Simulation summary

- reaction Me-amd* → CH3NC(CH2)NCH3* + H* on Al/Cu-terminated θ-CuAl2(101), Me-amd: N,N'-dimethylacetamidinate: optB88-vdW//rev-vdW-DF2 (remark: the same calculation in rev-vdW-DF2 missed its lab check) E_a from the adsorbed reactant 1.36 eV
- Al(Me-amd)(C2H5)(a) → Al(C2H5)(a) + Me-amd(a) over RuAl(110) with Al/Ru termination, Me-amd: N,N'-dimethylacetamidinate: RPBE//rev-vdW-DF2 E_a from the adsorbed reactant 0.64 eV
- reaction Ru(cod)(CO)3* → Ru(cyclo[CCH2CH2CHCHCH2CH2CH])(CO)3* + H* on Ru(0001) precovered with 7.5 O per nm², 1.59 nm² cell, cod: 1,5-cyclooctadiene: rev-vdW-DF2 (remark: this method missed its lab check on clean surfaces' barriers; a ligand is bound by another atom than usual) E_a from the adsorbed reactant 0.67 eV
- dissociation of adsorbed SiH3CH3 into adsorbed CH3 and SiH3 on the Si-terminated (111) surface of C54 TiSi2 carrying 3.7 N(CH3)2 per nm², lateral cell area: 1.36 nm²: RPBE//rev-vdW-DF2 (remark: the layer rearranges into a higher form than its reference, and a lower one may exist; the reactant is unbound in this method, so this means little) E_a from the adsorbed reactant 2.41 eV
- the reaction WOF4* → WF4* + O* on Si-terminated tetragonal WSi2(112) precovered with 6.4 Cl per nm², 1.24 nm² cell: optB88-vdW//rev-vdW-DF2 (remark: the same calculation in rev-vdW-DF2 missed its lab check on clean surfaces' barriers; the surface itself rearranges; the layer has a lower arrangement that the search missed; the saddle has no imaginary mode on a rigid slab; may include a further rebuilding of the surface) E_a from the adsorbed reactant 1.76 eV
- reaction Rh(acac)(cod)* → Rh(CH3C(O)CHC(CH2)O)(cod)* + H* on Rh(111) precovered with 11.4 Al per nm², 1.57 nm² cell, acac: acetylacetonate, cod: 1,5-cyclooctadiene: optB88-vdW//rev-vdW-DF2 (remark: the same calculation in rev-vdW-DF2 missed its lab check on clean surfaces' barriers; a bond is so stretched that an adsorbate may be little more than its pieces; the layer has a lower arrangement that the search missed; the surface itself rearranges; the search may have missed a lower arrangement of the layer) E_a from the adsorbed reactant 1.65 eV
- reaction cyclo[C(CH3)(NCH3)N(CH3)Si]* → SiC(CH3)(NCH3)2* on Ni/Si-terminated NiSi(010) (axes b < a < c): RPBE//rev-vdW-DF2 (remark: a bond is so stretched that an adsorbate may be little more than its pieces; the barrier may be far too high, as the path may not begin at the reactant's lowest pose) E_a from the adsorbed reactant 0.74 eV
- conversion of Ir(acac)(CO)2* to co-adsorbed Ir(CO)2* and acac* on Ir(111) covered beforehand with 5.6 NH per nm², 1.61 nm² cell, acac: acetylacetonate: rev-vdW-DF2 (remark: this method missed its lab check on clean surfaces' barriers; the layer has a lower arrangement that the search missed; the barrier may be far too high, as the path may not begin at the reactant's lowest pose; the layer rearranges into a higher form than its reference, and a lower one may exist; the search may have missed a lower arrangement of the layer; DFT didn't follow the whole path) E_a from the adsorbed reactant 1.88 eV, apparent activation barrier, referenced to the gas-phase reactant -0.52 eV, transition-state destabilisation relative to the clean surface, both energies referenced to the gas (positive = less stable) 1.31 eV